Computed values

* CuCl (110) surface, reaction Cu(CH3)* → Cu vacancy + Cu(CH3)(g) at a top Cu atom (originally bonded to 3 Cl), 1.60 nm² cell: ωB97M-V//r2SCAN+rVV10 (remark: not checked against measurements; the whole slab distorted, so it may not be the real surface) energy cost of releasing the etch product from the surface into the gas phase 2.45 eV
* clean α-Al2O3(0001), reaction AlCl3(PEt3)* + 3 H* (on O) → Al vacancy holding 3 H + AlCl3(PEt3)(g) at a top Al atom (originally bonded to 3 O), 1.37 nm² cell: HSE06-D3(BJ)//r2SCAN+rVV10 (remark: not checked against measurements; a state may be metastable) energy cost of releasing the etch product from the surface into the gas phase 3.29 eV
* fluorinated monoclinic HfO2(-111), with 18.3 F per nm², reaction Hf(OCH3)2* + 2 F* → Hf vacancy + HfF2(OCH3)2(g) at a top Hf atom (originally bonded to 6 F; already out on the surface, 6.3 Å from its lattice site), in a rebuilt form of the surface, 1.31 nm² cell: ωB97M-V//r2SCAN+rVV10 (remark: not checked against measurements; includes a rearrangement of the surface; the surface has many rebuilt forms, and lower ones may exist; the surface is metastable, as it has a lower form) energy cost of releasing the etch product from the surface into the gas phase 3.15 eV
* chlorinated monoclinic HfO2(-111), with 9.2 Cl per nm², reaction Hf(dmpe)* + 4 Cl* → Hf vacancy + HfCl4(dmpe)(g) (dmpe = 1,2-bis(dimethylphosphino)ethane) at a top Hf atom (originally bonded to 4 O and 3 Cl), 1.31 nm² cell: r2SCAN+rVV10 (remark: not checked against measurements; includes the strain of a crowded layer; may include a rearrangement of the surface) energy cost of releasing the etch product from the surface into the gas phase 1.72 eV